Task: estimate the r2SCAN+rVV10 result for Pca2₁ HfO2:N (3.12% anion-site substitution, 1.56% of O sites vacant for charge compensation) (Hf32O61N2 cell, film with (111) orientation at 0% equibiaxial strain).
Answer: mean net Bader charge of Hf 2.71 e

Task: estimate the r2SCAN+rVV10 result for antipolar orthorhombic (Pbca) Hf0.5Zr0.5O2 (clamped to the polar phase's (101) plane at -1% biaxial strain, in its own lowest orientation, one quasi-random Hf16Zr16O64 cell).
Answer: mean net Bader charge of Hf 2.73 e, mean net Bader charge of Zr 2.69 e and mean net Bader charge of O -1.35 e